We ran transition-state theory on optB88-vdW//r2SCAN+rVV10 (no better than guessing on published processes) on the initial uptake of bis(cyclopentadienyl)dihydridomolybdenum with no inhibitor on clean Pt(111) compared with amorphous SiO₂ with an OH density of 4.1 nm⁻² (P_prec = 10 Pa) (remark: r2SCAN+rVV10 missed its lab check on sticking probabilities; first steps on ideal surfaces, not a film's selectivity; one patch of a glass that a learned potential made; the slab has a lower form; this approach missed its lab check on selectivity; uptake on Pt(111) may be too high; uptake on SiO2 may be too high) and found that its decadic logarithm of the uptake rate ratio r(Pt(111))/r(SiO₂) at 350 °C is 3.4.